DFT results

orthorhombic CaSnPbTe3 (space group Imm2) by DFT (LDA) (remark: doubtful) => average high-frequency dielectric constant 19.00, directionally averaged long-wavelength refractive index 4.359
monoclinic Mg3ZnS2Se2 (space group C2) by DFT-PBEsol => average high-frequency dielectric constant 4.944, directionally averaged long-wavelength refractive index 2.223